Simulation summary

At the DFT-r2SCAN level, Si on In's site next to interstitial H in bixbyite In2O3 (Ia-3) (charge +2, on the In site with 6 O at 2.13 to 2.23 Å, atom: In with 6 O at 2.08 to 2.57 Å, 3.8 Å from the defect) shows an In Bader charge q (ground state) of 1.91 e and a Bader charge difference Δq of In (defective minus pristine crystal) of -0.02 e.